crystal, space group, system, theory, remark, result
BaMgGe, P213, -, vdW-DF-C09, -, mean electron effective mass 0.21 m_e
W₂MoCrN₄, "P6̄m2, hexagonal", "(112̄0) facet, 5.6 Å film", HSEsol, -, density of states within about 0.2 eV of the Fermi level 0.250 states/eV per atom
Hf3RuZn2, P4/mmm, "(110) surface, 4.6 Å film", HSE06 hybrid DFT, -, calculated band gap 0.0 eV
La3RhPt2In3, P-62m, "(10-10) surface, 6.6 Å film", r²SCAN+SOC, doubtful: it includes the strain energy of another functional's geometry, surface energy 1.2 J/m2
Cd₄SnS₃Te₂, "R3m, rhombohedral", -, r2SCAN meta-GGA, -, lattice constant a 4.085 Å; lattice constant c 49.93 Å; density 6.349 g/cm³; mean distance to the nearest neighbour 2.836 Å; shortest distance between two atoms 2.746 Å
L12 PdCu₃, -, "lithium dopant on a copper site, 1 in 24", PET-OMat-S (machine-learned potential), -, substitution energy -0.5 eV
Ba₃ScHf₂O₉, "P3̄m1, trigonal", "tin dopant on a hafnium site, 1 in 4", vdW-DF-C09, doubtful: it includes the strain energy of another functional's geometry, substitution energy 6.1 eV
InGa₅Te₃Se₃, -, "neutral tellurium-on-gallium antisite (site 5 of 5) in a sheet, 36-atom cell, from the pure elements", PET-OMat-S+D3(BJ) (machine-learned potential), -, formation energy 2.2 eV
TaWS₂Se₂, "P3m1, trigonal", "neutral selenium-on-tungsten antisite, 24-atom cell", DFT-LDA, -, density of states within about 0.4 eV of the Fermi level 0.481 states/eV per atom
CaLaPdCu, Amm2, "Y substituting for La, 1 in 6", GGA-PBEsol, -, density of states within about 0.4 eV of the Fermi level 0.663 states/eV per atom
BaAgCrTe3, P21/m, "(001) surface, 9.5 Å film", HSE06 hybrid DFT, doubtful, work function 5.3 eV
Cs₂NaScH₆, "Fm3̄m, cubic", -, HSE06 hybrid DFT, -, volume 18 Å³/atom
ReGa3, P42/mnm, "(100) surface, 12.9 Å film", SevenNet-l3i5 (machine-learned potential), -, surface energy 1.3 J/m2
ErAu₂Sn, "I4/mmm, tetragonal", -, GGA-PBEsol, -, net magnetic moment 0.6 μB/atom
HP2-SiS₂, -, -, HSE06 hybrid DFT, -, lattice constant a 7.441 Å; lattice constant b 7.550 Å; lattice constant c 15.24 Å; β of the conventional cell 101.3 °
Mg₂Rh, "P6̄2m, hexagonal", "indium dopant on a magnesium site (12-fold site), 1 in 18", PET-OMat-S (machine-learned potential), -, substitution energy -0.1 eV